Compound & Space group & System & Method & Remark & Result \\
\hline
Mg$_{4}$Sn$_{3}$SiN$_{8}$ & P3m1 & - & PBEsol & - & highest zone-centre vibration of the computed cell 931.3 cm⁻¹; energy of mixing from MgSiN2 and MgSnN2 in the P3m1 structure -5.787 meV/atom \\
Ga3AsP2O12 & C2 & - & r2SCAN & - & highest zone-centre vibration of the computed cell 1184 cm⁻¹; energy of mixing from GaPO4 and GaAsO4 in the P3121 structure 1.066 meV/atom \\
BaSr3Zr2O8 & Amm2 & - & SevenNet-0 (machine-learned potential) & - & highest zone-centre vibration of the computed cell 803.0 cm⁻¹ \\
Al$_{3}$GaAs$_{3}$Sb & Pm & - & GFN1-xTB (tight binding) & - & highest zone-centre vibration of the computed cell 368.2 cm⁻¹; energy of mixing from Al4As3Sb and Ga4As3Sb in the Pmm2 structure -20.27 meV/atom \\
Ca2ZnBN3 & I4/mmm & - & MACE-MPA-0 (machine-learned potential) & - & highest zone-centre vibration of the computed cell 1704 cm⁻¹ \\
Ti$_{3}$Co & Pm$\bar{3}$m & - & PET-OMat-S (machine-learned potential) & - & highest zone-centre vibration of the computed cell 288.3 cm⁻¹ \\
Pt2Se3S & - & sheet & PBEsol & - & highest zone-centre vibration of the computed cell 316.1 cm⁻¹ \\
In$_{2}$Ga$_{2}$AsP$_{3}$ & Fmm2 & - & PBEsol & - & highest zone-centre vibration of the computed cell 348.1 cm⁻¹; energy of mixing from InGaAs2 and InGaP2 in the P-4m2 structure 3.526 meV/atom \\
MgCdSSe & P3m1 & - & PET-MAD-S 1.6 (machine-learned potential) & - & highest zone-centre vibration of the computed cell 332.8 cm⁻¹ \\
ordered GeTe$_{0.5}$S$_{0.5}$ & P4/mmm & - & TPSS & - & highest zone-centre vibration of the computed cell 126.2 cm⁻¹ \\
SrPbHfTiO6 & I-4 & - & PBEsol & - & highest zone-centre vibration of the computed cell 805.8 cm⁻¹ \\
Mg$_{2}$Sb$_{2}$SeS$_{5}$ & - & nanosheet & PBE & - & highest zone-centre vibration of the computed cell 362.2 cm⁻¹ \\
LiSn$_{2}$As$_{2}$ & C2/m & - & PET-MAD-S 1.6 (machine-learned potential) & - & highest zone-centre vibration of the computed cell 230.8 cm⁻¹ \\
CaBrCl & P2/m & - & PBEsol & - & highest zone-centre vibration of the computed cell 230.7 cm⁻¹; energy of mixing from CaBr2 and CaCl2 in the Pnnm structure 3.638 meV/atom \\
ordered Al$_{0.25}$In$_{0.75}$ & I4/mmm & - & PET-OMAD-S (machine-learned potential) & doubtful: it relaxed to a cell whose proportions differ from the given one's by over 8% & highest zone-centre vibration of the computed cell 153.6 cm⁻¹; energy of mixing from In and Al in the I4/mmm structure 110.8 meV/atom \\
SnPbS2 & P4/mmm & - & r2SCAN & - & highest zone-centre vibration of the computed cell 128.9 cm⁻¹ \\